## MnAu4In3 (space group I4/mmm)
PBEsol results
cell volume per atom: 18.6 A^3/atom